First-principles data

orthorhombic GeSe (Cmcm, orthorhombic)
functional: rev-vdW-DF2
calculated density: 5.55 g cm⁻³
energy above the convex hull of competing phases: 11 meV/atom
observed: GeSe (orthorhombic, Pnma): density = 5.52 g/cm³

orthorhombic BeSiO$_3$ (Ibam, orthorhombic)
functional: r2SCAN meta-GGA
calculated density: 2.69 g cm⁻³
energy above the convex hull of competing phases: 28 meV/atom
energy of cohesion: 6.38 eV atom⁻¹

Mn2HF3 (P-3m1)
functional: r2SCAN+U
calculated density: 3.60 g cm⁻³
energy above the convex hull of competing phases: 59 meV/atom

monoclinic GaAsO$_4$ (P2$_1$/c, monoclinic)
functional: r2SCAN meta-GGA
calculated density: 6.08 g cm⁻³
energy of cohesion: 4.47 eV atom⁻¹
observed: GaAsO4 (hexagonal, P3121): density = 4.2 g/cm³

Co2AlB2 (Cmmm)
functional: r2SCAN meta-GGA
calculated density: 6.26 g cm⁻³
energy above the convex hull of competing phases: 68 meV/atom
energy of cohesion: 5.33 eV atom⁻¹
total DOS at the Fermi energy: 0.36 per eV per atom

monoclinic ordered In$_2$Te$_{3.5}$Se$_{1.5}$ (Pm, monoclinic)
functional: r2SCAN+rVV10
calculated density: 5.85 g cm⁻³
energy above the convex hull of competing phases: 27 meV/atom
energy of cohesion: 2.96 eV atom⁻¹

hexagonal LaPd$_2$Hg$_3$ (P6/mmm, hexagonal)
functional: r2SCAN meta-GGA
calculated density: 11.99 g cm⁻³
energy above the convex hull of competing phases: 96 meV/atom
energy of cohesion: 2.69 eV atom⁻¹
total DOS at the Fermi energy: 0.66 per eV per atom

trigonal Na$_2$V$_3$O$_7$ (P$\bar{3}$, trigonal)
functional: r2SCAN+U
calculated density: 3.18 g cm⁻³
energy above the convex hull of competing phases: 13 meV/atom